First-principles data

Calculations on the reaction Ru(tmm)(CO)3 → Ru(tmm)(CO)2* + CO (Ru(tmm)(CO)3 = tricarbonyl(trimethylenemethane)ruthenium) at a full inhibitor layer of aniline (bound by aniline + OH* → C6H6N* + H2O; 4.5 per nm²) on amorphous Al2O3 with 7.2 OH per nm² (1.11 nm² cell, gas at 10 Pa) with transition-state theory on HSE06-D3(BJ)//r2SCAN+rVV10 (remark: not checked against measurements; a surface atom is drawn up, over an unknown barrier; from a constrained structure, not a true saddle; one patch of a glass that a learned potential made; the slab has a lower form; with estimated vibrations) yield an E$_a$(from adsorbed state, 250 °C) in the Arrhenius rate law of 6.77 eV, a log10 of the surface reaction rate constant relative to the adsorbed state, k in s⁻¹, T = 250 °C of -51.8 and a log10 of the probability of reaction per gas-surface collision at 250 °C of -65.6.
Calculations on the reaction Ru(C6H6)(chd·H)* + H2 → RuH(C6H6)* + chd·H2 on methylated amorphous SiO2 (a model of SiOCH), with 2.8 Si-CH3 and 1.4 OH per nm², carrying the product of O-H* + Ru(C6H6)(chd) → O-Ru(C6H6)(chd·H)* (A = 1.45 nm², P = 10 Pa) with transition-state theory on optB88-vdW//r2SCAN+rVV10 (remark: not checked against measurements; a lower path may exist; an unconfirmed saddle; one patch of a glass that a learned potential made; the saddle may be that of another motion; the slab may have a lower form; with estimated vibrations) yield a lg(r$_{net}$ / s⁻¹) per site, competing pathways excluded, T = 150 °C of -12.3, a lg(r$_{net}$ / s⁻¹) per site, competing pathways excluded, T = 250 °C of -9.1, a lg(r$_{net}$ / s⁻¹) per site, competing pathways excluded, T = 350 °C of -7.0 and a lg(r$_{net}$ / s⁻¹) per site, competing pathways excluded, T = 450 °C of -5.4.
With LAK + Boltzmann transport with a constant relaxation time, we obtain for RhPb$_2$ in I4/mcm, no. 140 (at the r2SCAN equilibrium geometry) (remark: the same calculation in r2SCAN missed its lab check on Hall coefficients for a constant mean free path; the mean Hall coefficient's sign depends on the scattering that is assumed) an ordinary low-field Hall coefficient R$_H$ for B ∥ a at 295 K (negative for electrons) of 2.91 ×10⁻¹⁰ m³/C, an ordinary part of the weak-field Hall coefficient at 295 K for H//c (R$_H$ < 0 if electron-like) of -1.28 ×10⁻¹⁰ m³/C and a directional mean of the ordinary Hall coefficient for ω$_{cτ}$ ≪ 1 at 295 K (R$_H$ < 0 for electrons) of 1.51 ×10⁻¹⁰ m³/C.
Calculations on an O atom (bonded to 4 In; 2.68 Å from the defect) at an O vacancy holding two H (charge 0; as two H on metals; the missing O was bonded to 4 In; nearest metals In at 2.0 Å, In at 2.1 Å, In at 2.9 Å, In at 3.2 Å and In at 3.6 Å) in In$_2$O$_3$ in the amorphous phase with HSE06 on r2SCAN geometries (remark: such values missed their lab check; a learned potential made the glass; the structure isn't a minimum in HSE06) yield a ¹⁷O quadrupolar coupling constant C_Q of -2.30 MHz.
With r2SCAN+rVV10, we obtain for the etch step (*Si)2SiH2 + H(g) → (*Si)SiH3 + *Si• (H• breaking the Si-Si back bond; once the site has reacted with 1 H2) on Si(100)-(2×1) surface with every surface dimer terminated by one H per atom (in-plane supercell area: 1.18 nm2) a ZPVE correction to ΔE$_{rxn}$ (product relative to separated reactants) of 0.19 eV.
Calculations on gaseous AlMe(NH3) (name: ammine(methyl)aluminium) with binary-encounter-Bethe (BEB) theory on Hartree-Fock orbitals with an ωB97M-V threshold (remark: not checked against measurements) yield a total electron ionization cross section at 50 eV of 10.7 Å², a total electron ionization cross section at 70 eV of 10.6 Å², a total electron ionization cross section at 100 eV of 9.78 Å², a total electron ionization cross section at 200 eV of 7.28 Å², a total electron ionization cross section at 500 eV of 4.09 Å² and a total electron ionization cross section at 1000 eV of 2.44 Å².
With CCSD(T)//ωB97X-D3(BJ), we obtain for the gas-phase dissociation NbO(OMe)2 → NbO(OMe) + OCH3 (remark: not checked against measurements; some of this molecule's thresholds have a large triples correction) a bond dissociation energy D_0 of 5.03 eV.
With r²SCAN, we obtain for an O interstitial (O$_{i}$) in nickel monoaluminide in Pm$\bar{3}$m, no. 221 (additional low-energy O_i geometry, neighbours Al ×2 and Ni ×4, nearest pristine-lattice Al site at 1.43 Å) a shortest O-Al interatomic distance of 1.73 angstrom and a shortest O-Ni interatomic distance of 2.18 angstrom.
With rev-vdW-DF2//r2SCAN+rVV10, we obtain for the reaction O-H* + O-BCl2* → (O)2BCl* + HCl (later ligand exchange; following O-H* + BCl3 → O-BCl2* + HCl; the grafted B is bonded to one O and one OH of the surface) on amorphous InGaZnO4 with 6.9 OH per nm² (1.16 nm² cell) (remark: not checked against measurements; one patch of a glass that a learned potential made) a desorption energy of the gaseous product of 0.46 eV.
Calculations on an O atom (bonded to 1 In, 1 Ga and 1 Zn at 1.84 to 2.17 Å) in non-crystalline In–Ga–Zn oxide with [In]:[Ga]:[Zn] = 2:2:1 (non-defective cell, melt-quench realization 1) with LAK on r2SCAN geometries (remark: such values missed their lab check; a learned potential made the glass) yield a ¹⁷O quadrupolar coupling constant C_Q of 4.02 MHz.
With ωB97M-V//ωB97X-D3(BJ), we obtain for IrBr$_2$⁺ formation from gas-phase IrClBr$_2$ (e⁻ + IrClBr$_2$ → IrBr$_2$⁺ + Cl + 2e⁻) (remark: not checked against measurements; a ground state's spin is unsure) a thermochemical threshold at 0 K of 12.17 eV.
With HSE, we obtain for a Ta interstitial (Ta$_{i}$) in β-trisilicon tetranitride (charge +3, spin 1, about S6 symmetry, nucleus: N with 3 Si at 1.72 to 1.75 Å, 3.25 Å from the atom with the most spin, mean of 6 alike) a net p-electron spin within the atom's projector augmented-wave sphere of 0.007 electrons.
With r²SCAN, we obtain for antipolar orthorhombic (Pbca) Hf0.5Zr0.5O2 with Ba on 3.12% of the cation sites and compensating vacancies on 1.56% of the O sites (stress-free, one quasi-random Zr16Hf15BaO63 cell) (remark: not checked against measurements) a ΔE vs. Pca2_1 of -14.5 meV per formula unit.
With r²SCAN, we obtain for a Zn interstitial (Zn$_{i}$) in bixbyite yttrium sesquioxide a Bader charge on Zn for defect charge state q = +2 of 1.14 e, a Bader charge on Zn for defect charge state q = 0 of 0.14 e and a Bader charge on Zn for defect charge state q = -1 of -0.35 e.
Calculations on a regular In-O bond near the interface of amorphous Al2O3 on bixbyite In2O3(001) (0.3 Å into the amorphous Al2O3 from interface 1, total charge 0, reaction: In-O + H2 → In-H + H-O) with HSE06 + transition-state theory with a kT/h prefactor (remark: one path at one site in one model; the bonds that change differ from those named; not checked against measurements) yield a decadic logarithm of the forward rate constant in 1/s, corrected for zero-point energy, at 125 °C of 10.8 and a decadic logarithm of the forward rate constant in 1/s, corrected for zero-point energy, at 400 °C of 11.9.
Calculations on the loss of one H atom from adsorbed SiH$_3$I to the Ni/Si-terminated NiSi(111) surface, leaving SiH$_2$I* and H* with RPBE//rev-vdW-DF2 (remark: DFT didn't follow the whole path) yield a transition-state level on the energy profile, with the gas-phase reactant as zero of 0.44 eV.
With RPBE//rev-vdW-DF2, we obtain for the reaction PhEt* → cyclo[C(CHCH3)CHCHCHCHCH]* + H* on Mo(110) (PhEt: ethylbenzene) an activation barrier relative to the adsorbed reactant of 0.37 eV and a transition-state level on the energy profile, with the gas-phase reactant as zero of -0.43 eV.
With HSE, we obtain for a regular Zn-O bond near the interface of amorphous HfO2 on amorphous InGaZn4O7 (1.9 Å into the amorphous InGaZn4O7 from interface 2, total charge 0, reaction: Zn-O + H2O → Zn-OH + H-O) (remark: one path at one site in one model; not checked against measurements) a forward activation energy of 0.82 eV, an E$_a$,rev of 0.36 eV and an energy of reaction (final minus initial state) of 0.46 eV.
Calculations on the gas-phase protolysis NiCp2 + HCl → NiCpCl + CpH with r2SCAN-D4//ωB97X-D3(BJ) (remark: the same calculation in ωB97M-V missed its lab check on transition metals' reaction enthalpies) yield an enthalpy of reaction at 298 K of 14.9 kJ mol⁻¹.
With PBE0-D3(BJ)//ωB97X-D3(BJ), we obtain for BrF → Br + F (gas phase) (remark: not checked against measurements) a bond dissociation energy D_0 of 2.46 eV.
With ωB97X-D3(BJ), we obtain for an intermediate of the gas-phase ligand exchange Ni(acac)2 + AlH3 → NiH(acac) + AlH2(acac) (triplet, with both the old and the new bonds; acac: acetylacetonate) (remark: a ground state's spin is unsure) an entropy change from the isolated reactants at 298 K and 1 bar of -156.1 J/(mol K).
With optB88-vdW on rev-vdW-DF2 geometries, we obtain for an ordered monolayer of the carboxylic acid C9H18O2 (R-COOH → RCOO* + ½ H2, R = octyl) on (100) face of bare copper (molecular coverage 4.51 nm⁻², 2 per periodic cell) (remark: this kind of calculation missed its lab check; such changes were mostly too negative; noisy by about 0.05 eV) a Φ$_{coated}$ − Φ$_{uncoated}$ of -0.93 eV.
With RPBE//rev-vdW-DF2, we obtain for CHCC on W(110) (remark: the same calculation in rev-vdW-DF2 missed its lab check) a ΔE$_f$ [CH$_4$(g)/H$_2$(g) reference] of 3.39 eV.
With rev-vdW-DF2, we obtain for C at a subsurface interstitial site of Si-terminated PtSi(011) (axes b < a < c, 1.3 C atoms/nm², most stable site up to 2.37 Å deep) (remark: a host atom moved far off its site) a C height above the topmost atoms of the clean surface of -1.12 angstrom, a closest carbon–silicon contact distance of 1.85 angstrom, a closest carbon–platinum contact distance of 2.04 angstrom and a C Bader charge of -1.53 e.
Calculations on titanium-doped Hf$_{0.5}$Zr$_{0.5}$O$_2$, monoclinic P21/c polymorph, 12.5% cation-site doping (epitaxially strained to the (001) plane of the polar phase at +2% biaxial strain, in its own lowest-energy orientation, single Hf$_{14}$Zr$_{14}$Ti$_4$O$_{64}$ SQS) with r2SCAN+rVV10 (remark: not checked against measurements) yield a pseudocubic short-axis length of 5.094 angstrom, a median of the three pseudocubic lattice parameters of 5.096 angstrom and a pseudocubic long-axis length of 5.340 angstrom.
With GGA-PBEsol, we obtain for Nb migration by the vacancy mechanism in monoclinic HfO2 in P21/c (path: the lowest for long-range travel along one line, on Hf's site, paired with a vacancy of Hf, charge -3) (remark: a rival form or path lies close; not checked against measurements) a volume of migration, defined as +∂E$_m$/∂p of 5.6 Å³, a slope of migration energy vs. tensile biaxial strain in the (001) plane of -10 meV/% and a dE_m/dε (uniaxial stress ∥ [100], tensile ε > 0) of -71 meV/%.
Calculations on the elementary step MoO(H$_2$O)(NH)* → MoO(NH)* + H$_2$O* on the Mo/N termination of β-Mo$_2$N(001) with rev-vdW-DF2 (remark: this method puts whole depositions too far uphill) yield a ΔE of reaction with adsorbates at infinite separation of -0.05 eV.
With ωB97M-V//PBE0-D3(BJ), we obtain for the gas-phase reaction SiCl3OCH3 → SiCl3OCH2 + H (remark: not checked against measurements) a reaction enthalpy at 298 K of 411.9 kJ mol⁻¹.
With r2SCAN-D4//ωB97X-D3(BJ), we obtain for the precursor complex for gas-phase conversion of MoO$_2$Br$_2$ and Si(OCH$_3$)(OSiH$_3$)$_3$ into MoO$_2$(CH$_3$O)Br and SiBr(OSiH$_3$)$_3$ (singlet; second reactant: a molecular model of a methoxy group; surface modeled: silica) (remark: not checked against measurements) an enthalpy change from the free reactants at 298 K of -35.2 kJ mol⁻¹.
Calculations on an Ir atom occupying an Mo site in amorphous MoN (site-averaged) with PBEsol on r2SCAN geometries (remark: not checked against measurements; a learned potential made the glass; some hops don't start from their lowest state; some hops end in hardly any well; sites were chosen for an easy hop of the host's atom) yield a migration barrier into a neighboring Mo vacancy of 1.19 eV.
With HSE, we obtain for V3CP in Cmcm (r2SCAN structure, axes a < c < b) a Sharvin conductance per unit area through the (111) plane of 0.637 ×10¹⁵ S/m².
Calculations on gaseous VOF (name: fluorooxovanadium) with ωB97X-D3(BJ) yield a zero-point vibrational energy of 0.115 eV.